Computed values

Within DFT (r2SCAN), triclinic Li2Mn5Si4O14 (space group P1) is found to have a maximum spin magnetic moment on a single atom of 4.560 μB.